DFT results

## monoclinic Ga2O7Sn2 [P2_1/c, no. 14], (120) facet
r²SCAN+rVV10 results
depth of the conduction band minimum below the vacuum level in semilocal DFT: 5.56 eV
semi-local DFT ionization potential (IP): 7.70 eV